Calculated properties

| Compound | Symmetry | Case | Theory | Remark | Result | expt. |
|---|---|---|---|---|---|---|
| La2Ru(110) surface | Pnnm | - | PBE | - | E_surf 0.66 J m-2 | - |
| HgU2O7 | C2/m | gap: HSE06, wavelength: 589, thickness: 500 | an independent-particle absorption spectrum with spin-orbit coupling (PBE, with HSE06's shift) | - | theoretical energy of the absorption threshold above the fundamental gap, including spin–orbit interaction 0.34 eV; spread in the absorption edge across light polarizations with SOC 0.05 eV; absorption coefficient α at λ = 589 nm (SOC included) 0.00 per μm; solar cell efficiency limit η_max at 500 nm absorber thickness including spin-orbit interaction 2.7 %; index of refraction at λ = 589 nm with spin–orbit interaction 2.89; birefringence at 589 nm with SOC 0.199 | - |
| SnSe grown at 700 °C (anion share 1) with Ag at a doping level of 10^20.3 cm⁻³ | - | - | Our DFT code (r2SCAN) | - | common logarithm of the number of holes per cubic centimeter 20.50; acceptor ionization energy EA 0.000865 eV; supersaturation of the dopant 0.0371 eV | - |
| ZnInAlSe4 | I-4 | - | r2SCAN+rVV10 | - | E_f -0.86 eV/atom | - |
| −2% strained Pd(111) at 300 °C | - | - | Our DFT code (PBE) | - | minimum site-exchange energy with the second layer 0.00 eV; E_ads(CO) -1.97 eV; metal–CO stretching wavenumber at the top site 456 1/cm; C–O stretch frequency of on-top CO 2062 1/cm | - |
| YbGaGeH | P3m1 | - | r2SCAN | - | net spin moment 0.00 Bohr magnetons per atom | - |
| LaRhSi(110) surface | P213 | - | r2SCAN | - | work function φ 2.64 eV | - |
| GaSe grown at 900 °C (anion share 1) with Zn at a doping level of 10^16.5 cm⁻³ | - | - | VASP (PBEsol with hybrid band edges) | in holes, at the solubility limit | log10 of the doping limit in cm⁻³ 15.69 | - |
| Sc3Sn7 | Cmmm | - | r2SCAN | - | volumetric mass density 6.76 g cm⁻³; decomposition energy ΔEd (compound minus competing phases) 43 meV per atom; cohesion energy 3.87 eV/atom; electronic density of states at the Fermi level N(EF) 0.36 per eV per atom | - |
| K2SrBr4 | I-42d | - | HSE06 | - | theoretical band gap Eg 5.43 eV | - |
| D022 TaNi3 | I4/mmm | - | r2SCAN | - | net spin moment 0.00 Bohr magnetons per atom | - |
| Ti3C2P2(0001) surface | P-3m1 | - | PET-MAD, on a structure that it relaxed and DFT didn't | - | E_ads(Cl) (MLIP relaxation and energy) -0.25 eV; OH adsorption energy from relaxation with a machine-learned potential -0.19 eV; chlorine adsorption energy minus OH adsorption energy, relaxed and evaluated with a machine-learning interatomic potential -0.07 eV | - |
| FeIn(BO3)2 | R-3 | neutral O vacancy, O-rich | r2SCAN+U | - | defect formation energy 4.92 eV | - |
| defect chalcopyrite HgAl2Se4 | - | - | DD-RSH-CAM with spin-orbit coupling | - | theoretical lowest direct band-to-band transition energy minus band gap in DD-RSH-CAM 0.00 eV | - |
| CaBeZnAs2 | P-3m1 | - | HSE06 | - | theoretical Eg^dir 1.95 eV | - |
| NC–Si–NH–Si(CH2)(O)–F dimers at −1% strain | - | - | PBE | - | strain plus steric repulsion energy 1.71 eV per dimer; ionisation potential 6.15 eV | - |
| RuIrP | P4/nmm | - | r2SCAN | - | net spin moment 0.00 Bohr magnetons per atom | - |
| Si: silicon with 1 Ga added and 3 Si removed, structure 844d6e | - | - | Our DFT code (PBEsol) | - | total energy change from the initial state 0.00 eV | - |
| KAcPb2 | Fm-3m | - | r2SCAN+rVV10 | - | volumetric mass density 8.09 g cm⁻³; decomposition energy ΔEd (compound minus competing phases) 157 meV per atom; cohesion energy 3.12 eV/atom; electronic density of states at the Fermi level N(EF) 0.58 per eV per atom | - |
| Ga4PSb3 on GaInAs2 at +2.5% strain, cation first | - | - | PBEsol | - | barrier layer strain (absolute value) 1.29 % | - |
| 4H-SiC crystal grown in hydrogen (10^−1 bar, 1800 °C, anion share 1) with Al incorporated at 10^19.4 cm⁻³ and then heat-treated at 1200 °C | - | - | HSE06 with charged-cell correction | hydrogen from H2 or its compound with the anion, whichever gives it the lower chemical potential | acceptor ionization energy EA 0.213 eV | - |
| half-Heusler yttrium palladium bismuthide(100) surface | - | same facet, different termination | r2SCAN | - | E_surf 1.08 J m-2 | - |
| ZnCl2 | P42/nmc | - | G₀W₀@r2SCAN | - | theoretical Eg^QP (G₀W₀) 6.64 eV | - |
| lithium orthomolybdate(210) surface | Fd-3m | - | r2SCAN | perhaps lowered by a distortion | E_surf 0.57 J m-2 | - |
| SmZnPO | P4/nmm | - | r2SCAN | - | average volume per atom 17.1 Å3/atom | - |
| LaCo4B4 | P42/n | compare: mixture | PBEsol against the same mixture | - | formation energy with respect to competing phases (PBEsol) -113 meV per atom | - |
| ReNi2P3 | P-6m2 | - | r2SCAN | - | volumetric mass density 8.44 g cm⁻³; decomposition energy ΔEd (compound minus competing phases) 113 meV per atom; cohesion energy 4.87 eV/atom; electronic density of states at the Fermi level N(EF) 0.41 per eV per atom | - |
| CaPb3(111) surface | Pm-3m | - | r2SCAN+rVV10 | - | work function φ 3.60 eV | - |
| Lu2MgNiCd | P4mm | - | r2SCAN | - | net spin moment 0.00 Bohr magnetons per atom | - |
| uranyl sulphate | P-1 | - | r2SCAN+rVV10 | - | volumetric mass density 4.81 g cm⁻³; decomposition energy ΔEd (compound minus competing phases) 80 meV per atom; cohesion energy 5.57 eV/atom | UO2(SO4) (phase not stated): density = 5.24 g/cm³ |
| InAlS3 | P63mc | P_S | the study of a defect (r2SCAN+rVV10, against HSE06's band edges, with one trapped carrier's self-interaction removed) | - | mid-gap defect formation energy in the most favourable chemical-potential limit 0.84 eV; acceptor-related photoluminescence band maximum ħω_max 1.28 eV; classical capture barrier 0.78 eV | - |
| ThSnF8 | Pm | - | r2SCAN+rVV10 | - | E_f -3.50 eV/atom | - |